{"compound": "the transition state in the aqueous cleavage of the Ge-Se bond of GeH2(OH)-SeGeH3 (a cluster model of GeSe) by OH⁻", "system": "3 further explicit waters, etchant at 1 mol/L, direct path with no adduct; at this point: Ge-O forms, Ge-Se breaks and H transfer", "method": "B3LYP-D4/C-PCM", "germanium–selenium separation along the bond to the leaving group [angstrom]": 2.521, "magnitude of the imaginary wavenumber [cm^-1]": 633, "d(Ge–O) of the forming bond [angstrom]": 2.262, "entering group–reaction centre–leaving group angle [deg]": 179}
{"compound": "SnS-type SiGeSeTe monolayer in which Si and Se sit on the upper side and Ge and Te on the lower side", "system": "relaxed from a polar initial structure", "method": "r²SCAN+rVV10", "remark": "not checked against measurements; another form is lower than the polar one", "Ge-Se distance for Ge with 5 neighbors [angstrom]": 2.51, "shortest Ge–Te interatomic distance for Ge with 5 neighbours [angstrom]": 2.73, "max. Ge-Te distance (Ge CN = 5) [angstrom]": 3.37, "shortest Si–Se interatomic distance for Si with 5 neighbours [angstrom]": 2.53, "max. Si-Se distance (Si CN = 5) [angstrom]": 3.62, "Si-Te distance for Si with 5 neighbors [angstrom]": 2.67}